Calculated properties

crystal & symmetry & system & theory & remark & result \\
\hline
Y2CuAl & Fm-3m & - & RPA@r2SCAN & - & formation energy from the elements -0.33 eV atom⁻¹ \\
Ba2SrCaO4 & P2/m & +3.6% shear strain between [100] and [010] & HSE06 & - & calculated bandgap 3.59 eV \\
Rb2K2SeS & Pmn21 & +1% biaxial strain in the (010) plane & PBEsol & - & cell volume per atom 33.7 Å³/atom \\
YInAl2N4 & I-4 & - & LDA & - & electron band mass 0.27 m_e \\
MoWSi2C4 & No. 156 & - & PBEsol & - & density of states within about 0.2 eV of the Fermi energy 0.440 states/eV per atom; arithmetic mean of the Voigt and Reuss shear moduli 77.33 GPa; Young's modulus E in the Hill approximation 209.1 GPa; C11 361.8 GPa; C12 149.2 GPa; C13 157.5 GPa \\
Zn3Zr2TiN6 & P31m & - & r2SCAN & doubtful & electron band mass 1.57 m_e \\
TiMoCu & No. 129 & - & r2SCAN & - & formation energy from the elements -0.17 eV atom⁻¹ \\
Hg2Zn & No. 164 & - & r2SCAN & doubtful: it relaxed to a cell whose proportions differ from the given one's by over 8% & lowest zone-center optical phonon frequency (negative if imaginary) 45.09 cm^-1 \\
ZrAgGe2 & P4/nmm & - & HSE06 & - & C44 71.75 GPa; Poisson's ratio (Voigt–Reuss–Hill average) 0.258; longitudinal acoustic velocity (polycrystalline average) 5.079 km s⁻¹; transverse acoustic velocity vT in polycrystalline form 2.899 km s⁻¹; Debye temperature from elastic constants 366.1 K \\
Li2GeN2 & No. 139 & - & B3PW91 & - & calculated bandgap 2.48 eV \\
TiMo5RuAg & No. 25 & - & PBEsol & - & cell volume per atom 15.3 Å³/atom \\
Cd2Zn3S2Se3 & No. 44 & under biaxial strain of +0.5% in the (001) plane & PBEsol & - & E_strained − E_unstrained 0.234 meV/atom; half-trace of the in-plane stress tensor (compression negative) 0.323 GPa \\
Ag5Zn & No. 187 & - & r2SCAN & - & cell volume per atom 16.8 Å³/atom \\
Zn2F3I & No. 8 & - & HSE06+D3 & - & ρ 3.664 g cm⁻³; average nearest-neighbor distance 2.051 Å; cell parameter a 11.58 Å; b lattice parameter 5.881 Å; cell length c 4.431 Å; cell angle beta (conventional cell) 109.1 ° \\
1T-TiS2 & P-3m1 & +2% uniaxial strain along [11-20], other dimensions held & HSE12s & - & calculated direct band gap 1.238 eV \\
CaZnCuGe2 & No. 119 & - & SevenNet-0 (machine-learned potential) & - & cell volume per atom 18.6 Å³/atom \\